## clean Mo(110), reaction MoO2Br2 → MoO2Br* + Br* at a full inhibitor layer of bis(dimethylamino)dimethylsilane (bound by SiMe2(NMe2)2 → SiC6H17N2* + ½ H2; 2.0 per nm²), less one molecule per cell,, surface cell area 1.54 nm², p = 10 Pa
transition-state theory on rev-vdW-DF2//r2SCAN+rVV10 results
remark: not checked against measurements; an unconfirmed saddle; other bonds change too; with estimated vibrations
log10(k$_{rev}$/s⁻¹) at 400 °C: 8.3

## polar orthorhombic (Pca21) Hf0.5Zr0.5O2 with Si on 6.25% of the cation sites, (111) film at -2% biaxial strain, one quasi-random Hf15Zr15Si2O64 cell, uniform polarization reversal through the tetragonal structure
r2SCAN+rVV10 results
remark: not checked against measurements; the tetragonal structure is distorted
energy of the switched state referenced to the as-built state, dopants staying on the same sites: 5.1 meV per formula unit
ferroelectric polarization P$_{s}$ along c, half of the total reversal 2P_s: 40.3 μC/cm²
spontaneous polarization P$_{s}$ perpendicular to the film plane: 24.2 μC/cm²

## YAl$_{3}$N$_{4}$ in Cm, No. 8, arsenic incorporated on the nitrogen sublattice (As$_{\mathrm{N}}$), ordered alloy, Wyckoff position 2a, coordinated by 4 Al at an average distance of 2.02 Å
HSE06 results
nearest-neighbour As–N distance, charge state +4: 2.00 Å
distance of the As atom from the lattice site, charge +4: 1.26 Å
nearest-neighbour As–N distance, charge state +3: 1.81 Å
distance of the As atom from the lattice site, charge +3: 0.24 Å
nearest-neighbour As–N distance, charge state +2: 1.89 Å
distance of the As atom from the lattice site, charge +2: 0.15 Å

## hydrogenated amorphous SiCN with 39 atomic percent hydrogen (simulated as Si$_{36}$N$_{22}$C$_{28}$H$_{54}$), reaction Si-CH3 + NH3 → Si-NH2 + CH4 of one molecule with one Si-CH3 bond, at a typical Si–C linkage of 1.87 Å, target Si bonded to 2 N and 2 C, leaving C to 3 H and 1 Si, with Si–C–X angles of 107°, 111° and 115°
PBE0-D3(BJ) on r2SCAN+rVV10 geometries results
remark: not checked against measurements; the glass is a bond-switching model; other bonds change too
pre-reactive complex energy relative to the separated reactants (free molecule and empty glass): 0.75 eV

## zirconium-alloyed rutile TiO$_{2}$ containing 1 Zr in place of Ti per 8 formula units, (110) film coherently strained to SnO$_{2}$, space group Cm
DD-PBE0 on r2SCAN+rVV10 geometries results
remark: not checked against measurements; functionals give different space groups; for one orientation of the dopants
calculated electronic band gap: 3.59 eV

## Ir in Fm-3m, No. 225, suspended (100)-oriented film, 1.16 nm in thickness,, slab of 6 atomic layers, ordered F adlayer (6.7 atoms/nm²) on the top surface
PBEsol on rescaled r2SCAN geometries results
remark: not checked against measurements
adsorption energy per F atom relative to ½ F$_{2}$ (negative = bound, no ZPE): -2.66 eV

## NiCl2(10-14), ligand transfer Cl* + CF3COOH → CF3COO* + HCl, which hands CF3COO to a top Ni atom (originally bonded to 5 Cl), 1.44 nm² cell
r2SCAN+rVV10 results
remark: not checked against measurements
reactant adsorption energy before reaction (negative means binding): -0.98 eV
net reaction energy including product desorption, relative to the separated reactants: 0.52 eV
energy of reaction from the isolated reactants to the adsorbed products, without desorption: -0.04 eV
reaction energy of the product desorption step: 0.56 eV
reaction energy from the separated reactants to the separated products, in the surface's lowest form found: 0.26 eV

## fluorinated ZrO$_{2}$(001) (monoclinic), 7.5 bridging F nm⁻², after adsorption of 1.9 HF nm⁻², removal of one surface atom as H2O(g), 1.07 nm² slab cell
r2SCAN+rVV10 results
remark: not checked against measurements; an upper bound
lowest removal energy found among the sites, with any ligands supplied by the surface: 1.78 eV

## rutile GeO$_{2}$ in P4$_{2}$/mnm, No. 136, oxygen divacancy (V$_{\mathrm{O}}$–V$_{\mathrm{O}}$), q = +2
r2SCAN results
remark: the vacancy's electrons may be shared out unevenly
q$_{Bader}$(Ge) averaged over 2 atoms 1.4 Å from the defect center: 1.90 e
q$_{Bader}$(O) averaged over 4 atoms 2.4 Å from the defect center: -1.27 e
q$_{Bader}$(Ge) averaged over 2 atoms 3.3 Å from the defect center: 2.50 e
q$_{Bader}$(O) averaged over 8 atoms 3.6 Å from the defect center: -1.27 e
q$_{Bader}$(O) averaged over 2 atoms 5.1 Å from the defect center: -1.31 e

## C54 TiSi$_{2}$(001)-on-C54 TiSi$_{2}$(001) contact with 6.8 × 10¹⁴ atoms cm⁻² of interfacial oxygen, stacking order from bottom to top, parallel close-packed directions, axes chosen so that a < b < c
LAK + Landauer transport results
remark: the same calculation in r2SCAN missed its lab check on sharp joins of pure metals; an idealized interface; a lower structure may exist
resistance–area product (RA): 3.69 fΩ m²
1 − T̄ (T̄ = mean electron transmission probability): 66.7 %
conductance per area from the Landauer formula: 0.1808 ×10¹⁵ S/m²

## the reaction CH2CC* → CHCC* + H* on Rh(211)
harmonic transition-state theory on rev-vdW-DF2 results
remark: this method missed its lab check on barriers
log10(k$_{1}$/s⁻¹), forward step, T = 200 °C: 4.6
log10(k$_{1}$/s⁻¹), forward step, T = 300 °C: 6.1
log10(k$_{1}$/s⁻¹), forward step, T = 400 °C: 7.2
300 °C reverse rate constant per site at unit coverages, log10(k/s⁻¹): 7.1

## TlSr$_{2}$CaCu$_{2}$O$_{7}$ in P4/mmm, No. 123, geometry optimized at the r²SCAN level
LAK results
ρ₀λ product along a (constant mean free path approximation): 25.8 ×10⁻¹⁶ Ω m²
resistivity–mean free path product for transport along c, constant-λ approximation: 725 ×10⁻¹⁶ Ω m²
ρλ product (constant mean free path, from the direction-averaged conductivity): 38.1 ×10⁻¹⁶ Ω m²